Computed values

gallium antimonide–Al0.9375In0.0625As heterointerface on In0.535Al0.465As(110) by HSE06 + SOC => electron barrier from GaSb into Al0.9375In0.0625As 0.0823 eV, hole barrier from GaSb into Al0.9375In0.0625As 1.31 eV, calculated energy gap of GaSb 0.400 eV, calculated energy gap of Al0.9375In0.0625As 1.79 eV
BiMgCdInO6 (No. 146) by DFT (r2SCAN) => volume 12.6 A^3/atom